GW (G0W0@PBE) gives LaYAl2O6 [R32] a computed band gap of 6.84 eV.
DFT (LDA) predicts that a nanosheet of molybdenum ditelluride (MoTe2) (+4.8% uniaxial strain along the shortest lattice vector) has a lowest optical phonon at the zone centre (negative if imaginary) of 118.1 cm⁻¹.